Calculated properties

At the HSE06 level, inverse perovskite Sc3AlN shows a volume of 17.0 Å³/atom.